Simulation summary

| compound | space group | system | functional | remark | highest zone-center phonon frequency [cm⁻¹] |
|---|---|---|---|---|---|
| SnGeSi₆ | Pm | [100]–[001] shear strain: +0.75% | GFN1-xTB (tight binding) | without LO-TO splitting | 469 |
| Ca₂MgO₃ | Immm | pressurized to 3 GPa | r2SCAN meta-GGA | without LO-TO splitting | 492 |
| In2ZrF6 | C2/m | +1% uniaxial strain along [100] | GGA-PBEsol | without LO-TO splitting | 566 |
| Rb₄SSe | P4/mmm | (001) biaxial strain, ε = +1% | GGA-PBEsol | without LO-TO splitting | 153 |
| Ti₅Ga | Cmmm | uniaxial ε_[001] = +3%, ε⊥ = 0 | SevenNet-0 (machine-learned potential) | doubtful: it relaxed to a cell whose proportions differ from the given one's by over 8%; without LO-TO splitting | 165 |
| Nb₂InC (niobium indium carbide) | R3m | - | GGA-PBEsol | without LO-TO splitting | 646 |
| NaGaSTe | Cc | using the AgGaSTe cell parameters | MACE-MPA-0+D3(BJ) (machine-learned potential) | without LO-TO splitting | 349 |
| TiNbMoRu | F-43m | - | HSE06 hybrid DFT | without LO-TO splitting | 272 |
| BeGa₂SiN₄ | I-42m | - | GGA-PBEsol | without LO-TO splitting | 784 |
| Hf₂N₂O | I4/mmm | - | GGA-PBEsol | without LO-TO splitting | 811 |
| NaPt₂Se₃ | R-3m | - | PET-OMat-S (machine-learned potential) | without LO-TO splitting | 220 |
| PtNiSe₄ | P2/m | - | rVV10 | without LO-TO splitting | 237 |
| Ga3Al2PAs4 | R3m | on the lattice of In3Al2PAs4 | r2SCAN meta-GGA | without LO-TO splitting | 331 |
| Mo6PtCu | Pm-3 | - | PET-OMAD-S (machine-learned potential) | without LO-TO splitting | 258 |
| ScGaN₂ | R-3m | - | PET-OMat-S (machine-learned potential) | without LO-TO splitting | 615 |
| omega-titanium | - | [0001] axis strained uniaxially by -1.5% | MEAM (force field) | without LO-TO splitting | 252 |